{"formula": "Cl substituting for Ru at the metastable form of the coincidence interface of RuAl(110) with O-terminated α-quartz SiO2(0001)", "case": "substituting on the most compressed Ru site, one solute atom per 1.26 nm², matched at 10:6 surface cells, rotated by 0°, SiO2 strained by 1.1% and -1%", "xc": "r2SCAN", "remark": "not checked against measurements; an idealized interface, with no sites tried inside the SiO2; the partner has distorted; the clean interface may be only metastable; a lower, rearranged form isn't counted; the host has moments that may be an artifact; the interface was relaxed in a higher electronic state; the solute relaxes over 1 Å off that site", "segregation energy from a substitutional site in bulk RuAl (negative if bound) [eV]": -2.39}
{"formula": "Σ5 (310)[001] symmetric tilt coincidence-site-lattice boundary in CsCl-type RuAl with Ru occupying the Al site", "case": "one antisite atom per 0.84 nm²", "xc": "PBEsol", "remark": "not checked against measurements", "segregation energy from a substitutional site in bulk RuAl (negative if bound) (most stable site) [eV]": -0.72}
{"formula": "Cl replacing Al at the coincidence heterointerface of RuAl(110) and the Ta-terminated (0001) face of WC-prototype TaN", "case": "substituting for Al 0.5 Å from the interface plane, one solute atom per 1.51 nm², matched at 6:10 surface cells, rotated by 24.7°, TaN strained by 1.6% and -0.5%", "xc": "r2SCAN", "remark": "not checked against measurements; an idealized interface, with no sites tried inside the TaN", "segregation energy from a substitutional site in bulk RuAl (negative if bound) [eV]": -0.23}
{"formula": "Si replacing Al at the coincidence heterointerface of RuAl(110) and the N-terminated (111) face of TiN", "case": "substituting on the most compressed Al site, one solute atom per 1.64 nm², matched at 13:21 surface cells, rotated by 11.3°, TiN strained by 1.7% and -1.2%", "xc": "r2SCAN", "remark": "not checked against measurements; an idealized interface, with no sites tried inside the TiN", "segregation energy from a substitutional site in bulk RuAl (negative if bound) [eV]": 1.02}